Calculated properties

Q: What does HSE06 on r²SCAN geometries give for an O atom (bonded to 1 In, 1 Ga and 2 Zn; 3.90 Å from the defect) at interstitial H (charge +1; as a hydroxyl; nearest metals Ga at 2.4 Å, Ga at 2.4 Å, Zn at 2.4 Å, Ga at 2.8 Å and Zn at 3.1 Å) in In-Ga-Zn oxide (amorphous, 1:4:1 metal atomic ratio) (remark: such values missed their lab check; a learned potential made the glass)?
A: The C_Q (e²qQ/h) of ¹⁷O is 2.10 MHz.

Task: estimate the HSE06-D3(BJ)//r²SCAN+rVV10 result for the etch step (*O)SiF3 + HF(g) + iPrOH(g) → *OH + CH3(CH(CH3)(OH))(g) + SiF4(g) (HF breaking the last Si-O back bond, with iPrOH as the proton's relay; once the site has reacted with 1 HF) on α-quartz SiO₂(0001) with 9.7 geminal OH groups per nm² (surface area of 1.44 nm² per cell) (remark: not checked against measurements).
Answer: pre-reaction coadsorption energy of both molecules, negative when bound -1.39 eV, energy of reaction between the separated reactants and the separated products -0.24 eV, E(adsorbed products) − E(separated reactants) -0.68 eV and desorption energy of the two gaseous products together 0.44 eV

Q: What does B3LYP-D4/C-PCM give for the third transition state in the aqueous cleavage of the Si-N bond of Si(NH2)2(OH)-NHSiH3 (a cluster model of silicon nitride) by HF with acetic acid (3 further explicit waters, etchant at 1 mol/L, its parts already together, associative path; at this point: Si-O forms)?
A: The modulus of the imaginary frequency ω_i is 58 cm-1 and the bond-forming Si–O distance is 2.720 angstrom.

Q: What does HISS give for a C–N defect pair (C_Ge–N_Ge) in diamond-cubic Ge (spin magnetic moments of 1 and 0 μB in charge states 0 and -1, respectively)?
A: The mass-weighted atomic displacement between the relaxed 0 and -1 charge states is 1.65 amu^½ Å and the maximum displacement of any atom between the q = 0 and q = -1 geometries is 0.11 angstrom.

Q: What does rev-vdW-DF2 give for substitutional Zn at the Si site 5.0 Å below the Si/Ti-terminated TiSi(210) surface (b shortest, a longest axis (b < c < a)) (remark: this method missed its lab check on pure metals)?
A: The substitutional energy of Zn at the Si site (μ_Zn and μ_Si from the pure solids) is 1.18 eV.

Q: What does rev-vdW-DF2 give for SiBr3N(CH3)2 adsorbed on Si-terminated HfSi(210) (axes b < c < a) (remark: this method missed its lab check on binding energies)?
A: The harmonic free energy of adsorption at 10 Pa and 200 °C is 0.28 eV, the harmonic free energy of adsorption at 10 Pa and 300 °C is 0.55 eV and the harmonic free energy of adsorption at 10 Pa and 400 °C is 0.83 eV.

Q: What does HSE06 give for a near-interface Ga dangling bond backed by three N, SiO₂ on the polar faces of GaN (0.7 Å into the GaN from interface 1, the Ga face, (0001), of GaN against SiO2, total charge 0, reaction: Ga-Cl + H2O → Ga-OH + HCl) (remark: one path at one site in one model; not checked against measurements)?
A: The energy barrier from the initial state to the transition state is 2.05 eV, the reverse barrier is 0.35 eV and the ΔE_rxn is 1.70 eV.

Task: estimate the r²SCAN+rVV10 result for wurtzite-structure ZnO with 12.5% cation-site occupancy by yttrium and 6.25% charge-compensating metal-site vacancies (zero stress, one Zn₃₉Y₆O₄₈ special quasirandom structure (SQS), single-domain) (remark: not checked against measurements).
Answer: piezoelectric tensor component e33 1.53 C/m², piezoelectric tensor component e31 -0.36 C/m², piezoelectric tensor component e15 -0.44 C/m² and effective e31 of a clamped film -1.10 C/m²

Task: estimate the DD-PBE0 on HSE06 geometries result for vanadium incorporated on the Si sublattice neighboring the H interstitial in 4H-SiC [P6₃mc, No. 186] (polytype: 4H, defect charge: -1, total spin: 1/2, Si site: hexagonal, approx. defect point group: Cs) (remark: a mean over unlike nuclei or directions).
Answer: total carbon spin population -0.04 electrons, total hydrogen spin population 0.03 electrons, total silicon spin population 0.07 electrons and total vanadium spin population 0.95 electrons

Task: estimate the RPBE result for one Zr adatom at the A step of Ru(0001), the step with a square microfacet (remark: the same calculation in r2SCAN+rVV10 missed its lab check on barriers).
Answer: E_a for hopping on the upper terrace 0.305 eV, diffusion barrier for hopping along the lower step edge 0.535 eV, barrier for adatom descent by rolling over the step edge, from the upper-edge site 0.627 eV, Ehrlich–Schwoebel barrier for hopping (step-descent saddle energy minus terrace saddle energy) 0.755 eV, E_a for step descent by exchange (initial state at the upper step edge) 0.353 eV and saddle-point energy for step descent by exchange relative to the terrace-diffusion saddle point 0.480 eV

Task: estimate the HSE06 result for Si_ad on free-standing ML MoSi₂N₄.
Answer: favoured charge state q for E_F in the middle of the gap 0.00 e, largest stable q (signed) 1 e and most negative stable charge state 0.00 e

Task: estimate the r2SCAN result for Ti-alloyed polar Pca2₁ Hf₀.₇₅Zr₀.₂₅O₂ with Ti on 3.12% of cation sites (at zero stress, one Hf₂₃Zr₈TiO₆₄ SQS realization, spatially uniform switching, roles of polar and spacer layers exchanged) (remark: the same calculation in r2SCAN+rVV10 missed its lab check; another path to the same state is lower; real films switch at far lower fields).
Answer: E_c (intrinsic, max. path slope, forward) 14.0 MV/cm and ideal coercive field from the steepest point of the switching energy profile, backward 13.8 MV/cm

Task: estimate the r²SCAN-D4//ωB97X-D3(BJ) result for the exchange reaction Ta(CH₃)₃I₂(g) + Al(CH₃)₃(g) → Ta(CH₃)₄I(g) + Al(CH₃)₂I(g) (remark: not checked against measurements).
Answer: enthalpy change from reactants to products at 298 K 7.1 kJ/mol

Task: estimate the transition-state theory on PBEsol with r²SCAN+rVV10's prefactor result for a single Cr adatom on monolayer 1T-PtSe2 (remark: the same calculation in r2SCAN+rVV10 missed its lab check on barriers; a closer site of lower spin may have been missed).
Answer: single-path hopping rate in the most favourable direction at 25 °C 9.2e+06 s⁻¹, single-path hopping rate in the most favourable direction at 100 °C 1.2e+08 s⁻¹, single-path hopping rate in the most favourable direction at 250 °C 2.3e+09 s⁻¹ and single-path hopping rate in the most favourable direction at 400 °C 1.2e+10 s⁻¹

Task: estimate the r²SCAN+rVV10 result for antipolar orthorhombic (Pbca) HfO2 with Y on 12.5% of the cation sites and compensating vacancies on 3.12% of the O sites, with the dopants clustered on neighbouring sites (no applied stress or strain, modeled with a Hf₂₈Y₄O₆₂ cell).
Answer: average volume per cation 33.68 Å^3

Q: What does r2SCAN give for an O atom (bonded to 1 In and 2 Zn; 1.98 Å from the defect) at interstitial H (charge -1; as a hydroxyl; nearest metals Zn at 2.5 Å, In at 2.6 Å, In at 2.8 Å, Zn at 2.8 Å and In at 3.5 Å) in amorphous In-Zn oxide (In:Zn = 1:1) (remark: such values missed their lab check; a learned potential made the glass; it may ionize in a larger cell; metals trap two of the electrons, and in HSE06 such forms are almost never as stable as charge +1; includes a lasting rearrangement of the glass)?
A: The C_Q (e²qQ/h) of ¹⁷O is 3.36 MHz and the electric-field-gradient (EFG) asymmetry η is 0.59.

Q: What does optB88-vdW//rev-vdW-DF2 give for the reaction Hf(NH3)Cp2Cl2* → Hf(HCl)(NH2)Cp2Cl* on Hf/N-terminated HfN(100) (remark: the same calculation in rev-vdW-DF2 missed its lab check; the barrier may be far too high, as the path may not begin at the reactant's lowest pose; only an estimate, as no saddle converged)?
A: The E_TS − E_IS, with the adsorbed reactant as initial state is 2.13 eV.

Q: What does ωB97X-D3(BJ) give for the gas-phase abstraction Cu(P(CH3)3)Cp + Cl → Cu(P(CH2)(CH3)2)Cp + HCl?
A: The internuclear separation of the reacting C–H bond in the first reactant is 1.10 angstrom, the BO_Mayer(C–H) of the reacting bond in reactant 1 is 0.94, the atomic charge of Cu in the first reactant from Hirshfeld population analysis is 0.28 e and the partial charge on the reacting carbon atom of the first reactant (Hirshfeld) is -0.17 e.

Task: estimate the r²SCAN+rVV10//rev-vdW-DF2 result for the reaction Al(C2H5)(Cp)* → Al(C2H5)* + (Cp)* on Al-terminated NiAl(100) (remark: this method puts whole depositions too far uphill; an adsorbate's ring lies on the surface, and has nearly left its metal).
Answer: surface reaction energy ΔE, each adsorbate in its own cell -1.25 eV

Q: What does r2SCAN give for wurtzite AlN with 4.17% In and 4.17% Lu on the cation sublattice (zero stress, one Al₄₄In₂Lu₂N₄₈ SQS supercell, coherent switching path through the planar layered-hexagonal structure) (remark: not checked against measurements)?
A: The activation barrier for ferroelectric switching is 243.8 meV per formula unit, the energy of the switched state referenced to the as-built state, dopants staying on the same sites is 2.1 meV per formula unit and the half of the polarisation reversal 2P_s along the c-axis is 130.2 μC/cm².

Q: What does PBEsol ΔSCF on r²SCAN+rVV10 geometries give for a C atom (in C2H5; bonded to 2 H and C, and to In of the surface) of the adsorbed product of the step ZnEt2 → ZnEt* + Et* on bare InAs(110) (coverage 0.64 per nm²) (remark: not checked against measurements; the product may have lower forms)?
A: The core-level C 1s binding-energy shift relative to C bonded to 3 H and C in gaseous ZnEt2 is -2.31 eV.

Q: What does HSE06 give for a C–Y defect pair (C_O–Y_Hf) in monoclinic HfO₂ [P2₁/c, No. 14] (charge 0, spin 1/2, on the O site with 3 Hf at a mean 2.08 Å, about C1 symmetry, nucleus: Hf with 6 O at 2.07 to 2.27 Å and 1 C at 2.23 Å, 2.23 Å from the atom with the most spin) (remark: the isotropic part lacks core polarization)?
A: The principal component of A(¹⁷⁷Hf) with the smallest absolute value is -18.6 MHz, the intermediate-magnitude principal value of the ¹⁷⁷Hf hyperfine tensor is -21.4 MHz and the ¹⁷⁷Hf principal hyperfine coupling constant (largest in magnitude) is -22.6 MHz.

Q: What does G0W0@ωB97X-D3(BJ)//ωB97X-D3(BJ) give for gaseous ZrMeF2 (name: difluoro(methyl)zirconium) (remark: not checked against measurements)?
A: The binding energy of occupied level 7, counted from the highest, with levels of like energy grouped is 15.7 eV, the binding energy of occupied level 8, counted from the highest, with levels of like energy grouped is 21.9 eV, the binding energy of occupied level 9, counted from the highest, with levels of like energy grouped is 34.1 eV, the binding energy of occupied level 10, counted from the highest, with levels of like energy grouped is 35.1 eV, the binding energy of occupied level 11, counted from the highest, with levels of like energy grouped is 37.3 eV and the binding energy of occupied level 12, counted from the highest, with levels of like energy grouped is 38.2 eV.

Q: What does TASK on r²SCAN geometries give for zinc-blende SiC (3C, F-43m) with 3.12% V substitution on the C sublattice (1.5×10²¹ dopants/cm³) (ordered neutral dopants, r2SCAN lattice parameters of the pristine host, site symmetry 3m, spin-orbit coupling neglected) (remark: not checked against measurements; one dopant per cell can't show mixed charge states)?
A: The no. of free carriers per dopant (host conduction or valence band) is 0.00.

Q: What does HSE06 give for a C–La defect pair (C_O–La_Al) in α-Al₂O₃ [R-3c, No. 167] (charge -1, spin 1/2, about C1 symmetry, nucleus: La with 7 O at 2.15 to 3.03 Å and 1 C at 2.32 Å, part of the defect, 2.32 Å from the atom with the most spin)?
A: The atomic spin population (Voronoi partitioning) is 0.094 electrons, the s-projected spin magnetization within the atom's PAW sphere is 0.010 electrons, the p-orbital spin population in the atom's PAW sphere is 0.024 electrons, the atomic d spin population ρ_d (PAW sphere) is 0.046 electrons and the f component of the site's PAW-sphere spin magnetisation is 0.018 electrons.

Q: What does ωB97M-V//ωB97X-D3(BJ) give for the pre-reactive complex for the protonolysis reaction Ru(OH)Cl₃ + H₂O → Ru(OH)₂Cl₂ + HCl in the gas phase (multiplicity: singlet) (remark: not checked against measurements)?
A: The enthalpy minus the summed enthalpies of the isolated reactants, all at 298 K is -89.0 kJ/mol.

Q: What does r²SCAN-D4//ωB97X-D3(BJ) give for the homogeneous gas-phase protolytic reaction between RhF₆ and CH₃CH₂OH producing Rh(CH₃CH₂O)F₅ and HF (remark: the same calculation in ωB97M-V missed its lab check on transition metals' reaction enthalpies; spin-contaminated; a ground state's spin is unsure; a species has a lower, rearranged form)?
A: The enthalpy change from reactants to products at 298 K is -74.0 kJ/mol.

Task: estimate the HSE06 on r²SCAN geometries result for an O atom (of a hydroxyl; neighbours Ga at 1.95 Å (which has 4 O), Zn at 2.05 Å (4 O), Zn at 2.11 Å (4 O); H at 1.021 Å; 1.02 Å from the defect) at an O vacancy holding two H (charge +2; as one H on metal and a hydroxyl; the missing O was bonded to 2 In and 2 Zn; nearest metals In at 2.1 Å, In at 2.1 Å, Zn at 2.2 Å, Zn at 2.5 Å and Ga at 3.4 Å) in amorphous InGaZnO4 (cooled at 3 K/ps) (remark: such values missed their lab check; a learned potential made the glass).
Answer: C_Q (e²qQ/h) of ¹⁷O -2.78 MHz and electric-field-gradient (EFG) asymmetry η 0.86

Task: estimate the RPBE on r²SCAN geometries result for Pt on N's site in Ta5N6 [P63/mcm] (remark: not checked against measurements).
Answer: heat of solution of platinum (references: bulk Pt, N₂) 3.54 eV

Task: estimate the r2SCAN result for an In atom (bonded to 5 O; 3.93 Å from the defect) at interstitial H (charge -1; as a hydroxyl; nearest metals Zn at 2.6 Å, In at 2.6 Å, In at 2.9 Å, In at 2.9 Å and In at 3.0 Å) in In-Ga-Zn oxide (amorphous, 2:1:2 metal atomic ratio) (remark: such values missed their lab check, which had only other elements; a learned potential made the glass; it may ionize in a larger cell; metals trap two of the electrons, and in HSE06 such forms are almost never as stable as charge +1).
Answer: ¹¹⁵In C_Q 195 MHz and electric-field-gradient (EFG) asymmetry η 0.47

Q: What does DD-RSH-CAM give for Nb on Si's site in diamond cubic Si [Fd-3m]?
A: The emission FWHM at 300 K for hole capture in charge state -1 is 0.20 eV.

Task: estimate the HSE06 result for a Ga–Li defect pair (Ga_Al–Li_Al) in wurtzite AlN (charge -1, spin 1/2, about Cs symmetry, nucleus: Al with 4 N at 1.87 to 1.91 Å, 1.88 Å from the atom with the most spin, mean of 2 alike).
Answer: ²⁷Al C_Q 5.42 MHz, EFG asymmetry (V_xx − V_yy)/V_zz 0.40, atomic spin population (Voronoi partitioning) -0.002 electrons, s-projected spin magnetization within the atom's PAW sphere -0.003 electrons, p-orbital spin population in the atom's PAW sphere -0.005 electrons and atomic d spin population ρ_d (PAW sphere) 0.004 electrons